{"compound": "Ca4RhAu2", "space_group": "R-3m", "method": "DFT-r2SCAN", "interband imaginary permittivity ε″ at 3 eV": 2.9, "interband imaginary permittivity ε″ at 5 eV": 4.8}
{"compound": "LaY2Ir2PtZn3", "space_group": "Amm2", "method": "DFT-r2SCAN", "interband imaginary permittivity ε″ at 0.5 eV": 79, "interband imaginary permittivity ε″ at 0.75 eV": 59, "interband imaginary permittivity ε″ at 1 eV": 41, "interband imaginary permittivity ε″ at 1.25 eV": 36, "interband imaginary permittivity ε″ at 1.5 eV": 29, "interband imaginary permittivity ε″ at 2 eV": 19}
{"compound": "orthorhombic Ca2ScZn3", "space_group": "Cmmm", "method": "DFT-r2SCAN", "interband imaginary permittivity ε″ at 3 eV": 9.3, "interband imaginary permittivity ε″ at 5 eV": 4.8}
{"compound": "tetragonal MgNi5P", "space_group": "P4/mmm", "method": "DFT-r2SCAN", "interband imaginary permittivity ε″ at 3 eV": 11, "interband imaginary permittivity ε″ at 5 eV": 6.3}
{"compound": "RuIrZnGe", "space_group": "F-43m", "method": "DFT-r2SCAN", "interband imaginary permittivity ε″ at 0.5 eV": 27, "interband imaginary permittivity ε″ at 0.75 eV": 13, "interband imaginary permittivity ε″ at 1 eV": 6.7, "interband imaginary permittivity ε″ at 1.25 eV": 5.0, "interband imaginary permittivity ε″ at 1.5 eV": 5.4, "interband imaginary permittivity ε″ at 2 eV": 13}
{"compound": "Pu5Pt3", "space_group": "P63/mcm", "method": "DFT-r2SCAN", "interband imaginary permittivity ε″ at 3 eV": 13, "interband imaginary permittivity ε″ at 5 eV": 8.6}
{"compound": "monoclinic Cu3Au4Al2", "space_group": "C2/m", "method": "DFT-r2SCAN", "interband imaginary permittivity ε″ at 3 eV": 9.3, "interband imaginary permittivity ε″ at 5 eV": 5.0}
{"compound": "monoclinic ordered LaGa1.5Al1.5", "space_group": "Pm", "method": "DFT-r2SCAN", "interband imaginary permittivity ε″ at 0.5 eV": 37, "interband imaginary permittivity ε″ at 0.75 eV": 37, "interband imaginary permittivity ε″ at 1 eV": 38, "interband imaginary permittivity ε″ at 1.25 eV": 39, "interband imaginary permittivity ε″ at 1.5 eV": 42, "interband imaginary permittivity ε″ at 2 eV": 28}
{"compound": "tetragonal SrCa2GaO", "space_group": "P4/mmm", "method": "DFT-r2SCAN", "interband imaginary permittivity ε″ at 0.5 eV": 7.2, "interband imaginary permittivity ε″ at 0.75 eV": 3.9, "interband imaginary permittivity ε″ at 1 eV": 5.0, "interband imaginary permittivity ε″ at 1.25 eV": 4.4, "interband imaginary permittivity ε″ at 1.5 eV": 4.7, "interband imaginary permittivity ε″ at 2 eV": 8.3}
{"compound": "tetragonal TiTaN", "space_group": "P4/mmm", "method": "DFT-r2SCAN", "interband imaginary permittivity ε″ at 0.5 eV": 50, "interband imaginary permittivity ε″ at 0.75 eV": 40, "interband imaginary permittivity ε″ at 1 eV": 33, "interband imaginary permittivity ε″ at 1.25 eV": 29, "interband imaginary permittivity ε″ at 1.5 eV": 22, "interband imaginary permittivity ε″ at 2 eV": 19}
{"compound": "orthorhombic Mg5ZrZn6", "space_group": "Cmmm", "method": "DFT-r2SCAN", "interband imaginary permittivity ε″ at 3 eV": 15, "interband imaginary permittivity ε″ at 5 eV": 3.5}
{"compound": "rhombohedral PdPt3Al4", "space_group": "R3", "method": "DFT-r2SCAN", "interband imaginary permittivity ε″ at 0.5 eV": 8.7, "interband imaginary permittivity ε″ at 0.75 eV": 12, "interband imaginary permittivity ε″ at 1 eV": 23, "interband imaginary permittivity ε″ at 1.25 eV": 48, "interband imaginary permittivity ε″ at 1.5 eV": 38, "interband imaginary permittivity ε″ at 2 eV": 18}
{"compound": "orthorhombic Mg8Ga2Al", "space_group": "Immm", "method": "DFT-r2SCAN", "interband imaginary permittivity ε″ at 0.5 eV": 52, "interband imaginary permittivity ε″ at 0.75 eV": 41, "interband imaginary permittivity ε″ at 1 eV": 44, "interband imaginary permittivity ε″ at 1.25 eV": 38, "interband imaginary permittivity ε″ at 1.5 eV": 58, "interband imaginary permittivity ε″ at 2 eV": 38}
{"compound": "orthorhombic Y4AuInO", "space_group": "Cmcm", "method": "DFT-r2SCAN", "interband imaginary permittivity ε″ at 3 eV": 7.3, "interband imaginary permittivity ε″ at 5 eV": 4.9}
{"compound": "tetragonal Zr2TiInN", "space_group": "P4/mmm", "method": "DFT-r2SCAN", "interband imaginary permittivity ε″ at 0.5 eV": 57, "interband imaginary permittivity ε″ at 0.75 eV": 48, "interband imaginary permittivity ε″ at 1 eV": 30, "interband imaginary permittivity ε″ at 1.25 eV": 21, "interband imaginary permittivity ε″ at 1.5 eV": 18, "interband imaginary permittivity ε″ at 2 eV": 21}
{"compound": "tetragonal LaAg2Ga2", "space_group": "I4/mmm", "method": "DFT-r2SCAN", "interband imaginary permittivity ε″ at 3 eV": 6.6, "interband imaginary permittivity ε″ at 5 eV": 10}
{"compound": "orthorhombic CaY2AgAu2Al3", "space_group": "Amm2", "method": "DFT-r2SCAN", "interband imaginary permittivity ε″ at 0.5 eV": 52, "interband imaginary permittivity ε″ at 0.75 eV": 34, "interband imaginary permittivity ε″ at 1 eV": 26, "interband imaginary permittivity ε″ at 1.25 eV": 25, "interband imaginary permittivity ε″ at 1.5 eV": 26, "interband imaginary permittivity ε″ at 2 eV": 16}
{"compound": "orthorhombic Sr3Rh2Ga9", "space_group": "Immm", "method": "DFT-r2SCAN", "interband imaginary permittivity ε″ at 0.5 eV": 50, "interband imaginary permittivity ε″ at 0.75 eV": 41, "interband imaginary permittivity ε″ at 1 eV": 38, "interband imaginary permittivity ε″ at 1.25 eV": 29, "interband imaginary permittivity ε″ at 1.5 eV": 26, "interband imaginary permittivity ε″ at 2 eV": 19}
{"compound": "tetragonal MgNiBN", "space_group": "P4/nmm", "method": "DFT-r2SCAN", "interband imaginary permittivity ε″ at 3 eV": 8.5, "interband imaginary permittivity ε″ at 5 eV": 6.1}
{"compound": "ZrRhPdCu", "space_group": "F-43m", "method": "DFT-r2SCAN", "interband imaginary permittivity ε″ at 0.5 eV": 54, "interband imaginary permittivity ε″ at 0.75 eV": 38, "interband imaginary permittivity ε″ at 1 eV": 36, "interband imaginary permittivity ε″ at 1.25 eV": 30, "interband imaginary permittivity ε″ at 1.5 eV": 26, "interband imaginary permittivity ε″ at 2 eV": 20}
{"compound": "rhombohedral Mg4ZnGa2", "space_group": "R-3m", "method": "DFT-r2SCAN", "interband imaginary permittivity ε″ at 0.5 eV": 47, "interband imaginary permittivity ε″ at 0.75 eV": 14, "interband imaginary permittivity ε″ at 1 eV": 19, "interband imaginary permittivity ε″ at 1.25 eV": 27, "interband imaginary permittivity ε″ at 1.5 eV": 30, "interband imaginary permittivity ε″ at 2 eV": 43}
{"compound": "rhombohedral YRh3", "space_group": "R-3m", "method": "DFT-r2SCAN", "interband imaginary permittivity ε″ at 0.5 eV": 88, "interband imaginary permittivity ε″ at 0.75 eV": 69, "interband imaginary permittivity ε″ at 1 eV": 58, "interband imaginary permittivity ε″ at 1.25 eV": 50, "interband imaginary permittivity ε″ at 1.5 eV": 41, "interband imaginary permittivity ε″ at 2 eV": 26}
{"compound": "rhombohedral Y4Cu3Ga", "space_group": "R-3m", "method": "DFT-r2SCAN", "interband imaginary permittivity ε″ at 3 eV": 11, "interband imaginary permittivity ε″ at 5 eV": 7.9}
{"compound": "cubic K2LiCdF6", "space_group": "Fm-3m", "method": "DFT-r2SCAN", "interband imaginary permittivity ε″ at 0.5 eV": 2.1, "interband imaginary permittivity ε″ at 0.75 eV": 0.20, "interband imaginary permittivity ε″ at 1 eV": 3.4, "interband imaginary permittivity ε″ at 1.25 eV": 6.7, "interband imaginary permittivity ε″ at 1.5 eV": 1.6, "interband imaginary permittivity ε″ at 2 eV": 0.67}
{"compound": "tetragonal Y2Ni3PdSi4", "space_group": "P-4m2", "method": "DFT-r2SCAN", "interband imaginary permittivity ε″ at 3 eV": 11, "interband imaginary permittivity ε″ at 5 eV": 7.9}
{"compound": "tetragonal TbNiSb2", "space_group": "P4/nmm", "method": "DFT-r2SCAN", "interband imaginary permittivity ε″ at 3 eV": 10, "interband imaginary permittivity ε″ at 5 eV": 8.9}
{"compound": "tetragonal Fe4Pt5", "space_group": "I4/mmm", "method": "DFT-r2SCAN", "interband imaginary permittivity ε″ at 0.5 eV": 65, "interband imaginary permittivity ε″ at 0.75 eV": 37, "interband imaginary permittivity ε″ at 1 eV": 28, "interband imaginary permittivity ε″ at 1.25 eV": 33, "interband imaginary permittivity ε″ at 1.5 eV": 40, "interband imaginary permittivity ε″ at 2 eV": 32}
{"compound": "orthorhombic V6RuRh", "space_group": "Cmmm", "method": "DFT-r2SCAN", "interband imaginary permittivity ε″ at 3 eV": 29, "interband imaginary permittivity ε″ at 5 eV": 10}
{"compound": "tetragonal Mg2Ir5AlB2", "space_group": "P4/mbm", "method": "DFT-r2SCAN", "interband imaginary permittivity ε″ at 3 eV": 12, "interband imaginary permittivity ε″ at 5 eV": 9.9}
{"compound": "tetragonal ScAu6Si2", "space_group": "P4/mmm", "method": "DFT-r2SCAN", "interband imaginary permittivity ε″ at 0.5 eV": 101, "interband imaginary permittivity ε″ at 0.75 eV": 44, "interband imaginary permittivity ε″ at 1 eV": 36, "interband imaginary permittivity ε″ at 1.25 eV": 27, "interband imaginary permittivity ε″ at 1.5 eV": 21, "interband imaginary permittivity ε″ at 2 eV": 16}
{"compound": "monoclinic Mo3Al2Si4", "space_group": "C2", "method": "DFT-r2SCAN", "interband imaginary permittivity ε″ at 3 eV": 18, "interband imaginary permittivity ε″ at 5 eV": 20}
{"compound": "rhombohedral Mg3Ir2In2", "space_group": "R-3m", "method": "DFT-r2SCAN", "interband imaginary permittivity ε″ at 0.5 eV": 66, "interband imaginary permittivity ε″ at 0.75 eV": 33, "interband imaginary permittivity ε″ at 1 eV": 21, "interband imaginary permittivity ε″ at 1.25 eV": 14, "interband imaginary permittivity ε″ at 1.5 eV": 14, "interband imaginary permittivity ε″ at 2 eV": 17}